Calculated properties

an O vacancy with added H and F near the interface of GeO2 on Ge(001), 0.4 Å into the amorphous GeO2 from interface 1 by r²SCAN (remark: one site in one model; this method missed its lab check) -> Ge–H bond length in charge state 0 1.516 Å, harmonic Ge–H stretching wavenumber in charge state 0 2179 cm-1, Ge-H stretching-mode wavenumber including anharmonicity, charge state 0 2111 cm-1, harmonic Ge–²H stretching frequency, charge state 0 1552 cm-1, anharmonic Ge-D stretch wavenumber at charge state 0 1517 cm-1